At the r2SCAN meta-GGA level, a neutral Sr vacancy defect (VSr) in SrMg2N2 (space group P-3m1, No. 164) (Sr-rich) shows an E_f (unrelaxed) of 6.34 eV and a change in total magnetic moment of 0.0 Bohr magnetons.